PBE+D3(BJ) predicts that SnSSe (Cm) (-2% biaxial strain in the (001) plane) has a hole mass (harmonic mean over directions) of 0.411 m_e, an energy relative to the unstrained cell of 4.893 meV/atom and a mean in-plane stress, positive in tension of -1.664 GPa.